DFT results

Calculations on CB electrons in SrLa$_{2}$WO$_{7}$ (P2$_{1}$/c) with r2SCAN+SOC (remark: The electrons are so heavy that they may hop rather than move in bands, which the calculation assumes) yield a thermoelectric power (TEP) at 300 K with doping of 1e+18 per cubic centimetre of -711 μV/K, a thermoelectric power (TEP) at 300 K with doping of 1e+19 per cubic centimetre of -513 μV/K, a thermoelectric power (TEP) at 300 K with doping of 1e+20 per cubic centimetre of -317 μV/K and a thermoelectric power (TEP) at 300 K with doping of 1e+21 per cubic centimetre of -138 μV/K.